Simulation summary

MoTi2Ge2Si4 in C222; PBEsol; ΘD (elastic) 647.3 K
Sc2KRbS4 in P-6m2, neutral S vacancy (site 1 of 2), 32 atoms per supercell; PBEsol (remark: doubtful); total magnetization of the cell 0.444 μB; maximum spin magnetic moment on a single atom 0.032 μB